First-principles data

Task: estimate the scalar-relativistic Hartree-Fock result for an isolated neutral Sr–Tl atom pair (lowest electronic state found, relative to the separate atoms) (remark: not checked against measurements).
Answer: two-body interaction energy at 0.35 Å separation 10455.3 eV, two-body interaction energy at 0.4 Å separation 7216.4 eV, two-body interaction energy at 0.45 Å separation 5069.2 eV, two-body interaction energy at 0.5 Å separation 3611.9 eV, two-body interaction energy at 0.6 Å separation 1975.8 eV and two-body interaction energy at 0.7 Å separation 1165.5 eV